Mg_6 cluster on the bare buckled-dimer Si(100) surface in its p(2×2) cell, lowest form found, unreacted with the surface by r²SCAN+rVV10 (remark: this method missed its lab check; may include a change of the surface itself; an atom lies within the surface) -> dissociation energy for loss of one atom as an isolated adatom 0.00 eV
ZrCl4 on Si-H-terminated α-cristobalite SiO2(101) (4.9 Si-H per nm²), coverage 0.61 per nm², intact by HSE06-D3//r²SCAN+rVV10 (remark: not checked against measurements) -> electronic adsorption energy ΔE_ads, exothermic negative -0.53 eV
Sn segregant at the Ti-terminated Ru(0001)/TiN(111) coincidence interface, one solute atom per 1.01 nm², matched at 16:13 surface cells, rotated by 13.9°, TiN strained by 0.3% and 0.3% by r2SCAN meta-GGA (remark: not checked against measurements; an idealized interface, with no sites tried inside the TiN) -> solute segregation energy to the lowest-energy site from a substitutional site in bulk Ru (negative if bound) -0.77 eV
hexagonal GaN, Mn_Ga defect, charge +1, spin 3/2, about Cs symmetry, nucleus: Mn with 4 N at 1.87 to 1.91 Å, part of the defect and with the most spin by DD-PBE0 on HSE06 geometries (remark: not checked against measurements) -> CQ(⁵⁵Mn) 72.8 MHz
amorphous oxide with a metal composition of In:Ga:Zn = 1:1:4, O atom (bonded to 1 Ga and 3 Zn; 2.45 Å from the defect) at an O vacancy holding two H (charge 0; as two H on metals; the missing O was bonded to 2 In and 2 Zn; nearest metals In at 2.0 Å, Zn at 2.1 Å, Zn at 2.2 Å, In at 2.9 Å and Ga at 3.1 Å) by LAK on r²SCAN geometries (remark: such values missed their lab check; a learned potential made the glass; the sign means little, as η is near 1) -> NQCC C_Q for ¹⁷O 3.67 MHz
clean TiN(100), surface N atom (bonded to 5 Ti, and to Si of the adsorbate; level with the adsorbate-free surface's top heavy atom) beside intact adsorbed SiH2, coverage 0.86 per nm² by RPBE ΔSCF on r²SCAN+rVV10 geometries (remark: its lab check passed, but had no case like this) -> N 1s binding energy (referenced to the Fermi level, calibrated to one measured line) 397.49 eV, N 1s BE shift from the substrate signal 0.27 eV
vacancy-compensated Sr-doped Pca2₁ Hf0.5Zr0.5O2, Sr on 3.12% of cation sites and vacancies on 1.56% of O sites, (111) film at -1% biaxial strain, one quasi-random Zr16Hf15SrO63 cell, uniform polarization reversal through the tetragonal structure by HSE06 on r²SCAN+rVV10 geometries (remark: not checked against measurements) -> ΔEsw (switching barrier) 54.5 meV per formula unit
In_As close to the HfO2–InAs(001) interface, InAs In-terminated, 8.2 Å into the InAs from interface 1, the upper cation-terminated (001) face of InAs against HfO2, at a site bonded to 4 In by r2SCAN meta-GGA (remark: one site in one model; one charge is only metastable; includes a wider rearrangement of the stack; not converged with the cell's size; its depth differs with its charge; the same calculation in HSE06 missed its lab check) -> defect transition level (+4/+2) above EV of InAs -0.37 eV
*HCHO → *HCO + *H on Rh(111) predosed with chlorine to 6.0 atoms nm⁻², 1.01 nm² cell by optB88-vdW//rev-vdW-DF2 (remark: not checked against measurements) -> ΔEr (each adsorbed species calculated separately) -0.37 eV
amorphous oxide with a metal composition of In:Ga:Zn = 3:1:2, O atom (bonded to 2 In, 1 Ga and 1 Zn; 3.49 Å from the defect) at an O vacancy (charge 0; the missing O was bonded to 4 In; nearest metals In at 2.0 Å, In at 2.1 Å, In at 2.2 Å, In at 2.6 Å and Ga at 3.5 Å) by r2SCAN meta-GGA (remark: not checked against measurements; a learned potential made the glass; includes a lasting rearrangement of the glass; with the core hole its sign may differ) -> ΔEB(O 1s, initial state) with respect to the pristine-film O average 0.70 eV, initial-state O 1s core-level binding energy shift relative to the same atom in the defect-free structure 0.04 eV
W in Im-3m, periodically ordered alloy containing 1 Te_W per 16 W lattice sites, neutral W15Te cell of symmetry Pm-3m by RPBE -> average cell edge a reduced to the host unit cell 3.212 Å
diamond-cubic Ge, Te_Ge defect, charge +1, 1 unpaired electron, no free-carrier scattering, 1e20 defects/cm³ by r²SCAN + T-matrix and Boltzmann transport (remark: this method missed its lab check on dopants that give free carriers; leaves out scattering by the defect's spin or reorientation; sensitive to a small gap between the defect's levels) -> lattice thermal conductivity (T = 300 K, boundary mean free path Λb = 20 nm) 6.81 W/(m K), lattice thermal conductivity (T = 300 K, boundary mean free path Λb = 100 nm) 12.8 W/(m K), lattice thermal conductivity (T = 300 K, boundary mean free path Λb = 1000 nm) 21.0 W/(m K)
adsorbed N2H4 on Mo(321) (cyclopentadienyl precoverage 2.4 nm⁻²), 1.67 nm² cell by rev-vdW-DF2 (remark: the layer has a lower arrangement that the search missed) -> minimum bond length from adsorbed-species nitrogen to surface molybdenum 2.29 Å, max. N-H bond length (adsorbate) 1.05 Å, N–N bond distance in the adsorbate 1.47 Å
hydroxyl-terminated hexagonal La2O3(0001) with a surface OH density of 10.0 nm⁻², band of the Hf-O stretch of OH bonded to Hf and two La (mixed with the skeletal bend at La bonded to eight O; bend of OH bonded to three La; one mode per cell) at the reacting site before the step O-H* + O-HfCl3* → (O)2HfCl2* + HCl (earlier: HfCl4 binds at O-H and loses Cl as HCl), 1.2 nm² cell by DFT (PBEsol) (remark: one of several forms of this termination) -> ⟨d⟩ of the stretching bonds 2.057 Å
AlAs in F-43m, C substituting for As at the As core of a 30° Shockley partial, Burgers vector 1/6⟨112⟩, line along ⟨110⟩, glide plane (111), core structure: glide set, with its core atoms paired along the line, one defect per 16.1 Å of line by r2SCAN meta-GGA (remark: this method missed its lab check in Si; includes the potential of a charged line, which depends on the cell) -> defect–dislocation binding energy for q = -1, positive for attraction 0.63 eV
fluorinated m-ZrO2(-111) with 18.0 F/nm², reaction Zr(NMe2)3* + F* → Zr vacancy + ZrF(NMe2)3(g) at a top Zr atom (originally bonded to 6 F; already out on the surface, 6.4 Å from its lattice site), in a rebuilt form of the surface, 1.33 nm² cell by rev-vdW-DF2//r²SCAN+rVV10 (remark: not checked against measurements; the last uptake includes an O atom's return to its site; the surface has many rebuilt forms, and lower ones may exist; the surface is metastable, as it has a lower form) -> etch product desorption energy 2.39 eV